r²SCAN gives Co5Rh6Si [P4/mmm] a net magnetic moment μ of 1.3 Bohr magnetons per atom. r²SCAN predicts that PbHf7O15 [P21] has an E_f of -3.5 eV/atom. r2SCAN+D4 predicts that the Sb₄Te (0001) surface [P3̄m1] has a work function Φ of 5.3 eV. r²SCAN gives Sc₅Se₆ [C2/m] a net magnetic moment μ of 0.0 Bohr magnetons per atom. r2SCAN+U predicts that FeLiO₄V [Imma] has a net magnetic moment μ of 0.0 Bohr magnetons per atom. r²SCAN gives Co₅Li₂O₁₀ [C2/m] a net magnetic moment μ of 0.0 Bohr magnetons per atom. r²SCAN gives GeO₃₂Zr₁₅ [P1] an atomic volume of 12 Å³ per atom. r²SCAN predicts that CoLiO₆Si₂ [C2/c] has a calculated lowest direct bandgap of 2.00 eV. r²SCAN predicts that AsPPd [Pbcn] has a net magnetic moment μ of 0.0 Bohr magnetons per atom. r2SCAN+U predicts that Nb5Cu4Pb5 [Cmmm] has a bulk modulus B of 50 GPa. the study of doping limits (r2SCAN+rVV10, against HSE06's band edges) predicts that In₂Se₃ [I4₁/amd] has a p-type pinning level E_pin − E_VBM of 0.66 eV and an n-type Fermi-level pinning position below the conduction band edge of -0.65 eV. r2SCAN, against HSE06's band edges gives hydrogen at an interstitial site (Hᵢ) in chalcopyrite-type P₂SiZn a donor level below the CBM of 0.64 eV, a deepest defect level measured from the nearest band edge of 0.64 eV, an acceptor level position above Ev of 1.35 eV and an E_f(H_i⁺, EF = E_VBM) of 0.71 eV.